| Compound | Space group | Method | Result |
|---|---|---|---|
| CsSbO2 | C2/c | HSE06 with spin-orbit coupling | excess of the least direct gap over the band gap by HSE06 with spin-orbit coupling 0.02 eV; narrowing of HSE06's band gap by spin-orbit coupling 0.00 eV |
| SbSiTe3 | R-3 | HSE06 with spin-orbit coupling | excess of the least direct gap over the band gap by HSE06 with spin-orbit coupling 0.00 eV; narrowing of HSE06's band gap by spin-orbit coupling 0.26 eV |
| RbBiS2 | R-3m | HSE06 with spin-orbit coupling | excess of the least direct gap over the band gap by HSE06 with spin-orbit coupling 0.37 eV; narrowing of HSE06's band gap by spin-orbit coupling 0.57 eV |
| AgCuGa2O4 | P-6m2 | HSE06 with spin-orbit coupling | excess of the least direct gap over the band gap by HSE06 with spin-orbit coupling 1.34 eV; narrowing of HSE06's band gap by spin-orbit coupling 0.00 eV |
| ordered PbTe0.2S0.8 | R-3m | HSE06 with spin-orbit coupling | excess of the least direct gap over the band gap by HSE06 with spin-orbit coupling 0.00 eV |
| Bi4As2S3 | P-3m1 | HSE06 with spin-orbit coupling | excess of the least direct gap over the band gap by HSE06 with spin-orbit coupling 0.20 eV; narrowing of HSE06's band gap by spin-orbit coupling 0.82 eV |
| tetragonal zircon BVO | - | HSE06 with spin-orbit coupling | excess of the least direct gap over the band gap by HSE06 with spin-orbit coupling 0.00 eV; narrowing of HSE06's band gap by spin-orbit coupling 0.27 eV |
| CdAg2SiTe4 | I-4 | HSE06 with spin-orbit coupling | excess of the least direct gap over the band gap by HSE06 with spin-orbit coupling 0.00 eV; narrowing of HSE06's band gap by spin-orbit coupling 0.24 eV |
| SbAs3Te6 | P21/m | HSE06 with spin-orbit coupling | excess of the least direct gap over the band gap by HSE06 with spin-orbit coupling 0.04 eV; narrowing of HSE06's band gap by spin-orbit coupling 0.13 eV |
| CdZn3Se4 | I-42m | HSE06 with spin-orbit coupling | excess of the least direct gap over the band gap by HSE06 with spin-orbit coupling 0.00 eV; narrowing of HSE06's band gap by spin-orbit coupling 0.14 eV |
| PbGeS2 | Pmc21 | HSE06 with spin-orbit coupling | excess of the least direct gap over the band gap by HSE06 with spin-orbit coupling 0.43 eV |
| ScBiSe3 | P21/m | HSE06 with spin-orbit coupling | excess of the least direct gap over the band gap by HSE06 with spin-orbit coupling 0.31 eV; narrowing of HSE06's band gap by spin-orbit coupling 0.68 eV |
| PtAs2 | Pa-3 | HSE06 with spin-orbit coupling | excess of the least direct gap over the band gap by HSE06 with spin-orbit coupling 0.72 eV; narrowing of HSE06's band gap by spin-orbit coupling -0.02 eV |
| SiSeS | Ima2 | HSE06 with spin-orbit coupling | excess of the least direct gap over the band gap by HSE06 with spin-orbit coupling 0.27 eV; narrowing of HSE06's band gap by spin-orbit coupling 0.01 eV |
| InAsO3 | R3m | HSE06 with spin-orbit coupling | excess of the least direct gap over the band gap by HSE06 with spin-orbit coupling 0.68 eV; narrowing of HSE06's band gap by spin-orbit coupling 0.00 eV |
| TlNaS3 | Cm | HSE06 with spin-orbit coupling | excess of the least direct gap over the band gap by HSE06 with spin-orbit coupling 0.13 eV; narrowing of HSE06's band gap by spin-orbit coupling 0.21 eV |
| In2PbK2O6 | Cmcm | HSE06 with spin-orbit coupling | excess of the least direct gap over the band gap by HSE06 with spin-orbit coupling 0.05 eV; narrowing of HSE06's band gap by spin-orbit coupling -0.01 eV |
| Mg2BaSb2 | P-3m1 | HSE06 with spin-orbit coupling | excess of the least direct gap over the band gap by HSE06 with spin-orbit coupling 0.79 eV; narrowing of HSE06's band gap by spin-orbit coupling 0.23 eV |
| TiGeTe6 | C2/m | HSE06 with spin-orbit coupling | excess of the least direct gap over the band gap by HSE06 with spin-orbit coupling 0.14 eV; narrowing of HSE06's band gap by spin-orbit coupling 0.08 eV |
| CsIOF4 | Pnma | HSE06 with spin-orbit coupling | excess of the least direct gap over the band gap by HSE06 with spin-orbit coupling 0.00 eV; narrowing of HSE06's band gap by spin-orbit coupling 0.16 eV |
| SnZnTl2S4 | I-42m | HSE06 with spin-orbit coupling | excess of the least direct gap over the band gap by HSE06 with spin-orbit coupling 0.00 eV; narrowing of HSE06's band gap by spin-orbit coupling 0.21 eV |
| Cs2Se2 | Immm | HSE06 with spin-orbit coupling | excess of the least direct gap over the band gap by HSE06 with spin-orbit coupling 0.19 eV; narrowing of HSE06's band gap by spin-orbit coupling 0.03 eV |
| GaInAg2Te2Se2 | C2 | HSE06 with spin-orbit coupling | excess of the least direct gap over the band gap by HSE06 with spin-orbit coupling 0.00 eV; narrowing of HSE06's band gap by spin-orbit coupling 0.19 eV |